First-principles data

Task: estimate the r2SCAN ΔSCF on r2SCAN+rVV10 geometries result for a surface O atom (bonded to O and 5 La; 3.5 Å below the adsorbate-free surface's top heavy atom) beside reacted XeF2 (split into Xe (with no bond to the surface) and 2 × F (on La)) on hydroxyl-covered hexagonal La2O3(0001) bearing 10.0 OH groups per square nanometer (coverage 0.83 per nm²) (remark: its lab check passed, but had no case like this; one of several forms of this termination; the surface is metastable, as it has a lower form; the substrate's O line converged slowly; other products may be lower).
Answer: initial-state part of the O 1s shift (relative to the substrate's own line) 2.65 eV